DFT results

crystal	symmetry	case	functional	remark	result
LaPt$_{5}$	P6/mmm	r2SCAN lattice parameters and atomic positions	r²SCAN	-	Sharvin conductance per unit area through the (0001) plane 0.879 ×10¹⁵ S/m²; Sharvin conductance per unit area through the (10$\bar{1}$0) plane 0.542 ×10¹⁵ S/m²; Sharvin conductance per unit area through the (11$\bar{2}$0) plane 0.545 ×10¹⁵ S/m²; Sharvin conductance per unit area through the (10$\bar{1}$1) plane 0.781 ×10¹⁵ S/m²
BaAu2In2	Pnma	r2SCAN structure, axes b < a < c	LAK	-	Sharvin conductance per unit area through the (001) plane 0.289 ×10¹⁵ S/m²; Sharvin conductance per unit area through the (100) plane 0.324 ×10¹⁵ S/m²; Sharvin conductance per unit area through the (010) plane 0.469 ×10¹⁵ S/m²; Sharvin conductance per unit area through the (110) plane 0.451 ×10¹⁵ S/m²; Sharvin conductance per unit area through the (101) plane 0.322 ×10¹⁵ S/m²; Sharvin conductance per unit area through the (011) plane 0.453 ×10¹⁵ S/m²
Ba$_{3}$Ge$_{5}$	Cmcm	structure optimized with r2SCAN, axes chosen so that c > a > b	r2SCAN+SOC	-	Sharvin conductance per unit area through the (111) plane 0.207 ×10¹⁵ S/m²
MgAl$_{2}$	I4$_{1}$/amd	-	RPBE	not checked against measurements	Sharvin conductance per unit area through the (001) plane 0.923 ×10¹⁵ S/m²; Sharvin conductance per unit area through the (100) plane 0.993 ×10¹⁵ S/m²; Sharvin conductance per unit area through the (110) plane 1.03 ×10¹⁵ S/m²; Sharvin conductance per unit area through the (101) plane 0.991 ×10¹⁵ S/m²; Sharvin conductance per unit area through the (111) plane 1.03 ×10¹⁵ S/m²; ballistic conductance per area, mean over all planes 0.984 ×10¹⁵ S/m²
LaCu2	P6/mmm	-	r²SCAN	not checked against measurements	Sharvin conductance per unit area through the (0001) plane 0.508 ×10¹⁵ S/m²; Sharvin conductance per unit area through the (10$\bar{1}$0) plane 0.692 ×10¹⁵ S/m²; Sharvin conductance per unit area through the (11$\bar{2}$0) plane 0.717 ×10¹⁵ S/m²; Sharvin conductance per unit area through the (10$\bar{1}$1) plane 0.647 ×10¹⁵ S/m²; ballistic conductance per area, mean over all planes 0.662 ×10¹⁵ S/m²
Lu$_{3}$TlC	Pm$\bar{3}$m	r2SCAN lattice parameters and atomic positions	r²SCAN	its Fermi surface is small, so slight doping could change this greatly	Sharvin conductance per unit area through the (001) plane 0.0382 ×10¹⁵ S/m²; Sharvin conductance per unit area through the (110) plane 0.0347 ×10¹⁵ S/m²; Sharvin conductance per unit area through the (111) plane 0.0355 ×10¹⁵ S/m²
Lu2AlSi2	Immm	r2SCAN structure, axes a < b < c	r²SCAN	-	Sharvin conductance per unit area through the (001) plane 0.333 ×10¹⁵ S/m²; Sharvin conductance per unit area through the (100) plane 0.444 ×10¹⁵ S/m²; Sharvin conductance per unit area through the (010) plane 0.660 ×10¹⁵ S/m²; Sharvin conductance per unit area through the (110) plane 0.535 ×10¹⁵ S/m²; Sharvin conductance per unit area through the (101) plane 0.434 ×10¹⁵ S/m²; Sharvin conductance per unit area through the (011) plane 0.592 ×10¹⁵ S/m²
divanadium phosphide	Pnma	structure optimized with r2SCAN, axes chosen so that c > a > b	PBEsol	-	Sharvin conductance per unit area through the (111) plane 0.615 ×10¹⁵ S/m²
LiCu$_{2}$Ge	Fm$\bar{3}$m	-	LAK	not checked against measurements	Sharvin conductance per unit area through the (001) plane 0.801 ×10¹⁵ S/m²; Sharvin conductance per unit area through the (110) plane 0.787 ×10¹⁵ S/m²; Sharvin conductance per unit area through the (111) plane 0.806 ×10¹⁵ S/m²; ballistic conductance per area, mean over all planes 0.797 ×10¹⁵ S/m²
YNi$_{4}$P$_{2}$	P4$_{2}$/mnm	r2SCAN lattice parameters and atomic positions	LAK	-	Sharvin conductance per unit area through the (001) plane 0.521 ×10¹⁵ S/m²; Sharvin conductance per unit area through the (100) plane 0.413 ×10¹⁵ S/m²; Sharvin conductance per unit area through the (110) plane 0.433 ×10¹⁵ S/m²; Sharvin conductance per unit area through the (101) plane 0.504 ×10¹⁵ S/m²; Sharvin conductance per unit area through the (111) plane 0.490 ×10¹⁵ S/m²
MgNiGe	Pnma	-	HSE06	not checked against measurements	Sharvin conductance per unit area through the (001) plane 0.493 ×10¹⁵ S/m²; Sharvin conductance per unit area through the (100) plane 0.413 ×10¹⁵ S/m²; Sharvin conductance per unit area through the (010) plane 0.629 ×10¹⁵ S/m²; Sharvin conductance per unit area through the (110) plane 0.581 ×10¹⁵ S/m²; Sharvin conductance per unit area through the (101) plane 0.475 ×10¹⁵ S/m²; Sharvin conductance per unit area through the (011) plane 0.620 ×10¹⁵ S/m²
PtSn4-type IrSn$_{4}$	-	r2SCAN-relaxed structure, c < a < b	HSE06	-	Sharvin conductance per unit area through the (111) plane 0.401 ×10¹⁵ S/m²
Ta3Ni2Si	Fd-3m	r2SCAN structure	HSE06	-	Sharvin conductance per unit area through the (001) plane 0.169 ×10¹⁵ S/m²; Sharvin conductance per unit area through the (110) plane 0.173 ×10¹⁵ S/m²; Sharvin conductance per unit area through the (111) plane 0.177 ×10¹⁵ S/m²
Ca2SnGe2	P4/mbm	r2SCAN structure	LAK	-	Sharvin conductance per unit area through the (001) plane 0.237 ×10¹⁵ S/m²; Sharvin conductance per unit area through the (100) plane 0.393 ×10¹⁵ S/m²; Sharvin conductance per unit area through the (110) plane 0.388 ×10¹⁵ S/m²; Sharvin conductance per unit area through the (101) plane 0.339 ×10¹⁵ S/m²; Sharvin conductance per unit area through the (111) plane 0.359 ×10¹⁵ S/m²
HfAu$_{3}$	Pmmn	relaxed using the r2SCAN functional, a the shortest axis and b the longest	r²SCAN	-	Sharvin conductance per unit area through the (001) plane 0.368 ×10¹⁵ S/m²; Sharvin conductance per unit area through the (100) plane 0.491 ×10¹⁵ S/m²; Sharvin conductance per unit area through the (010) plane 0.697 ×10¹⁵ S/m²; Sharvin conductance per unit area through the (110) plane 0.555 ×10¹⁵ S/m²; Sharvin conductance per unit area through the (101) plane 0.462 ×10¹⁵ S/m²; Sharvin conductance per unit area through the (011) plane 0.547 ×10¹⁵ S/m²
TiCuGe	Pnma	r2SCAN structure, axes b < a < c	r2SCAN+SOC	-	Sharvin conductance per unit area through the (111) plane 0.363 ×10¹⁵ S/m²
PtCd	P4/mmm	r2SCAN structure	HSE06	-	Sharvin conductance per unit area through the (001) plane 0.773 ×10¹⁵ S/m²; Sharvin conductance per unit area through the (100) plane 0.612 ×10¹⁵ S/m²; Sharvin conductance per unit area through the (110) plane 0.548 ×10¹⁵ S/m²; Sharvin conductance per unit area through the (101) plane 0.638 ×10¹⁵ S/m²; Sharvin conductance per unit area through the (111) plane 0.602 ×10¹⁵ S/m²
B19 AuCd	Pmma	r2SCAN structure, axes b < a < c	PBEsol	-	Sharvin conductance per unit area through the (111) plane 0.793 ×10¹⁵ S/m²
IrCuAl$_{2}$	Cmme	relaxed using the r2SCAN functional, a the shortest axis and b the longest	HSE06	-	Sharvin conductance per unit area through the (001) plane 0.0459 ×10¹⁵ S/m²; Sharvin conductance per unit area through the (100) plane 0.0903 ×10¹⁵ S/m²; Sharvin conductance per unit area through the (010) plane 0.0750 ×10¹⁵ S/m²; Sharvin conductance per unit area through the (110) plane 0.0910 ×10¹⁵ S/m²; Sharvin conductance per unit area through the (101) plane 0.0834 ×10¹⁵ S/m²; Sharvin conductance per unit area through the (011) plane 0.0589 ×10¹⁵ S/m²
SrIrGe$_{3}$	I4mm	r2SCAN lattice parameters and atomic positions	r²SCAN	-	Sharvin conductance per unit area through the (001) plane 0.448 ×10¹⁵ S/m²; Sharvin conductance per unit area through the (100) plane 0.328 ×10¹⁵ S/m²; Sharvin conductance per unit area through the (110) plane 0.321 ×10¹⁵ S/m²; Sharvin conductance per unit area through the (101) plane 0.366 ×10¹⁵ S/m²; Sharvin conductance per unit area through the (111) plane 0.340 ×10¹⁵ S/m²
ditantalum silicide	I4/mcm	-	TASK	not checked against measurements	Sharvin conductance per unit area through the (001) plane 0.525 ×10¹⁵ S/m²; Sharvin conductance per unit area through the (100) plane 0.426 ×10¹⁵ S/m²; Sharvin conductance per unit area through the (110) plane 0.434 ×10¹⁵ S/m²; Sharvin conductance per unit area through the (101) plane 0.485 ×10¹⁵ S/m²; Sharvin conductance per unit area through the (111) plane 0.487 ×10¹⁵ S/m²; ballistic conductance per area, mean over all planes 0.470 ×10¹⁵ S/m²
L21 Ni$_{2}$ZrSn	-	r2SCAN lattice parameters and atomic positions	PBEsol	-	Sharvin conductance per unit area through the (001) plane 0.535 ×10¹⁵ S/m²; Sharvin conductance per unit area through the (110) plane 0.548 ×10¹⁵ S/m²; Sharvin conductance per unit area through the (111) plane 0.573 ×10¹⁵ S/m²
Sc$_{5}$Pt$_{9}$Si$_{7}$	P$\bar{6}$	r2SCAN lattice parameters and atomic positions	r2SCAN+SOC	-	Sharvin conductance per unit area through the (0001) plane 0.150 ×10¹⁵ S/m²; Sharvin conductance per unit area through the (10$\bar{1}$0) plane 0.0814 ×10¹⁵ S/m²; Sharvin conductance per unit area through the (11$\bar{2}$0) plane 0.0820 ×10¹⁵ S/m²; Sharvin conductance per unit area through the (10$\bar{1}$1) plane 0.141 ×10¹⁵ S/m²
YPtGe	Pnma	structure optimized with r2SCAN, axes chosen so that c > a > b	HSE06	-	Sharvin conductance per unit area through the (111) plane 0.473 ×10¹⁵ S/m²
Sr3Al2Ge2	Immm	r2SCAN structure, axes a < b < c	r²SCAN	-	Sharvin conductance per unit area through the (001) plane 0.0454 ×10¹⁵ S/m²; Sharvin conductance per unit area through the (100) plane 0.232 ×10¹⁵ S/m²; Sharvin conductance per unit area through the (010) plane 0.176 ×10¹⁵ S/m²; Sharvin conductance per unit area through the (110) plane 0.223 ×10¹⁵ S/m²; Sharvin conductance per unit area through the (101) plane 0.227 ×10¹⁵ S/m²; Sharvin conductance per unit area through the (011) plane 0.172 ×10¹⁵ S/m²
W2N	I41/amd	-	HSE06	not checked against measurements; the lattice has imaginary phonons at 295 K in one or more functionals	Sharvin conductance per unit area through the (001) plane 0.712 ×10¹⁵ S/m²; Sharvin conductance per unit area through the (100) plane 0.865 ×10¹⁵ S/m²; Sharvin conductance per unit area through the (110) plane 0.860 ×10¹⁵ S/m²; Sharvin conductance per unit area through the (101) plane 0.855 ×10¹⁵ S/m²; Sharvin conductance per unit area through the (111) plane 0.858 ×10¹⁵ S/m²; ballistic conductance per area, mean over all planes 0.836 ×10¹⁵ S/m²
ullmannite nickel antimonide sulfide	-	r2SCAN lattice parameters and atomic positions	PBEsol	-	Sharvin conductance per unit area through the (001) plane 0.297 ×10¹⁵ S/m²; Sharvin conductance per unit area through the (110) plane 0.278 ×10¹⁵ S/m²; Sharvin conductance per unit area through the (111) plane 0.279 ×10¹⁵ S/m²
YPdGe	Imm2	relaxed using the r2SCAN functional, a the shortest axis and b the longest	r2SCAN+SOC	-	Sharvin conductance per unit area through the (111) plane 0.375 ×10¹⁵ S/m²
HfIr$_{3}$B$_{4}$	P6$_{3}$/m	r2SCAN lattice parameters and atomic positions	r²SCAN	-	Sharvin conductance per unit area through the (0001) plane 0.515 ×10¹⁵ S/m²; Sharvin conductance per unit area through the (10$\bar{1}$0) plane 0.288 ×10¹⁵ S/m²; Sharvin conductance per unit area through the (11$\bar{2}$0) plane 0.287 ×10¹⁵ S/m²; Sharvin conductance per unit area through the (10$\bar{1}$1) plane 0.476 ×10¹⁵ S/m²
LaMg$_{2}$Ni	Cmcm	relaxed using the r2SCAN functional, a the shortest axis and b the longest	r2SCAN+SOC	-	Sharvin conductance per unit area through the (001) plane 0.340 ×10¹⁵ S/m²; Sharvin conductance per unit area through the (100) plane 0.482 ×10¹⁵ S/m²; Sharvin conductance per unit area through the (010) plane 0.245 ×10¹⁵ S/m²; Sharvin conductance per unit area through the (110) plane 0.456 ×10¹⁵ S/m²; Sharvin conductance per unit area through the (101) plane 0.458 ×10¹⁵ S/m²; Sharvin conductance per unit area through the (011) plane 0.315 ×10¹⁵ S/m²
MoNi3	Pmmn	with the a axis shorter than b	TASK	not checked against measurements	Sharvin conductance per unit area through the (111) plane 0.700 ×10¹⁵ S/m²; ballistic conductance per area, mean over all planes 0.733 ×10¹⁵ S/m²
Cu$_{2}$ZnGeTe$_{4}$	I$\bar{4}$2m	r2SCAN lattice parameters and atomic positions	r²SCAN	without dispersion, so weakly bound layers or chains may lie too far apart; its Fermi surface is small, so slight doping could change this greatly; it has a gap, or nearly one, in some functional, so may be no metal	Sharvin conductance per unit area through the (001) plane 0.0130 ×10¹⁵ S/m²; Sharvin conductance per unit area through the (100) plane 0.0135 ×10¹⁵ S/m²; Sharvin conductance per unit area through the (110) plane 0.0135 ×10¹⁵ S/m²; Sharvin conductance per unit area through the (101) plane 0.0136 ×10¹⁵ S/m²; Sharvin conductance per unit area through the (111) plane 0.0135 ×10¹⁵ S/m²